BaNb2O5 [I41/amd] by GGA-PBEsol -> ΔEf -2.83 eV atom⁻¹
monoclinic TiBa3Ge2O9 [C2/c] by HSE -> calculated Eg 5.59 eV
tetragonal MgTl2Br2Cl2 [I4/mmm] by r²SCAN+rVV10 -> orientation-averaged dn/dp 29.13 10⁻³ per GPa, maximum M2 (longitudinal acoustic mode) 64.1 10⁻¹⁵ s³/kg, maximum n⁷p²/(ρv) for Brillouin scattering 1014.2 10⁻⁹ m² s/kg
orthorhombic ZnBeC2N4 [C222] by HSE -> ΔEf -0.27 eV atom⁻¹
rhombohedral CuPt2Li [R-3m] by r²SCAN, harmonic -> frequency of the lowest-lying optic mode at the Brillouin-zone centre (r²SCAN, imaginary taken as negative) 43 1/cm, ω_max(Γ) (r2SCAN, no LO-TO splitting) 439 1/cm, lowest wavenumber of the cell-doubling phonons calculated with r2SCAN (negative if imaginary) 23 1/cm, phonon ω_min (r2SCAN, negative if imaginary, else 0) 0 1/cm, maximum phonon energy ħω_max (r²SCAN) 454 1/cm, mean phonon wavenumber at the r²SCAN level 187 1/cm
tetragonal Hg2RbPBr2 [P-4m2] by r²SCAN+rVV10 -> density 5.97 g/cm^3, energy relative to competing phases 75 meV per atom, cohesive energy per atom 2.24 eV atom⁻¹
trigonal WKRbO4 [P3m1] by r²SCAN -> ΔEf -2.35 eV atom⁻¹
trigonal MgLi2O2 [P-3m1] by r²SCAN -> density 2.77 g/cm^3, energy relative to competing phases 29 meV per atom, cohesive energy per atom 4.46 eV atom⁻¹
cubic PtGe2 [Fm-3m] by anisotropic Eliashberg theory in PBEsol -> Tc (aniso. Eliashberg) 2.4 K
hexagonal Sn3Ti2Zr3 [P63/mcm] by GGA-PBEsol -> ΔEf -0.60 eV atom⁻¹
orthorhombic NiYB4 [Cmmm] by a sum over the Fermi surface (r²SCAN on LDA's structure, without spin-orbit coupling) -> worst-axis ρλ product 21.0 10⁻¹⁶ Ω m², net transport spin polarization along the majority-spin direction 0.0 %
ScCoP [Pnma] by r²SCAN, from the optical spectrum -> ħω_p (Drude) 1.68 eV
orthorhombic K2SiTe3 [Cmc21] by r²SCAN+rVV10 -> density 3.21 g/cm^3, energy relative to competing phases 91 meV per atom, cohesive energy per atom 3.06 eV atom⁻¹
SrHI [P4/nmm] by r²SCAN -> net spin moment 0.00 μ_B/atom
rhombohedral FrGeCl3 [R3m] by r²SCAN+rVV10 -> calculated Eg 2.16 eV
tetragonal InAgS2, temperature: 600, doping: 18 by r²SCAN -> electron conductivity effective mass at n = 10¹⁸ cm⁻³ and 600 K 0.17 m0, n-type Fermi surface complexity factor Nv*K* (10¹⁸ cm⁻³, 600 K) 0.80, doping-optimised n-type power factor along the most favourable axis at 600 K for a 10 fs scattering time 4.2 μW/(cm K²), inertial effective mass at 600 K for hole doping of 10¹⁸ cm⁻³ 1.18 m0, Nv*K* (p = 10¹⁸ cm⁻³, T = 600 K) 2.0, maximum p-type power factor along the best axis at 600 K (τ = 10 fs) 33.5 μW/(cm K²)
CuBe [P213] by r²SCAN -> calculated Eg 0.00 eV
monoclinic ReSrN3 [Cc] by at 0 K, r²SCAN -> largest component of the clamped Pockels tensor 6.01 pm/V, highest clamped EO figure of merit n³r 64.4 pm/V, maximum clamped EO figure of merit n³r/εr (εr in the field direction) 6.93 pm/V
monoclinic Hf2ClF7 [Pm] by r²SCAN+rVV10 -> wavenumber of the softest optical phonon 50 1/cm, wavenumber of the highest vibrational mode at the Brillouin zone center with TO–LO splitting 663 1/cm, total width Δω of the hyperbolic spectral ranges 310 1/cm, lowest polar transverse optical phonon frequency ωTO 97 1/cm
orthorhombic SnK2GeH6 [Pmc21] by r²SCAN+rVV10 -> V/N 17.0 Å^3/atom
tetragonal Al2BeS4 [I-4] by r²SCAN -> V/N 19.1 Å^3/atom
Bi2S2BrCl [P3m1] by HSE -> calculated Eg 2.20 eV
tetragonal Ag2BaAs2 [I4/mmm] by r²SCAN -> density 7.09 g/cm^3, energy relative to competing phases 17 meV per atom, cohesive energy per atom 3.28 eV atom⁻¹, electronic DOS g(EF) 0.31 per eV per atom
orthorhombic Au4Ca2Ba [Immm] by GGA-PBE -> net spin moment 0.00 μ_B/atom
tetragonal PtK2At6 [I4/mmm] by HSE06 with spin-orbit coupling -> HSE06 band gap including spin–orbit coupling 0.00 eV, E_inv (HSE06, negative for inverted bands) -0.14 eV, HSE06 topological band gap 0.00 eV
tetragonal Nb2TaGe [P42/mmc] by r²SCAN -> ΔEf -0.29 eV atom⁻¹
tetragonal La2PbSe4 [I-42d] by HSE -> calculated Eg 2.40 eV; vs measured: La2PbSe4 (I-43d): band gap 1.26 eV (p-type)
cubic Rh6MgLu4Ge6 [Im-3m] by the learned potential PET-MAD, at its own relaxed structure and not DFT's -> mean atomic volume of the MLFF-optimized structure 17.34 Å^3/atom, E_f (MLIP energies, MLIP-relaxed geometries) -0.957 eV atom⁻¹, energy relative to competing phases from a machine-learning potential at its own optimized geometries -14 meV per atom
monoclinic Lu2C2IBr [Cm] by r²SCAN+rVV10 -> V/N 21.5 Å^3/atom
rhombohedral CuRhH2 [R-3m] by GGA-PBEsol -> line resistivity at 8 nm linewidth and 300 K (square cross-section) 21.4 uOhm cm
P8O19 [Pm], gap: G0W0 by the Bethe-Salpeter equation (on r²SCAN's bands, from G0W0's gap) -> calculated excitation energy of the lowest bright exciton (using the G0W0 quasiparticle gap) 7.48 eV
tetragonal BiLiF4 [I41/a] by r²SCAN -> ion-clamped dielectric constant (r²SCAN) 2.77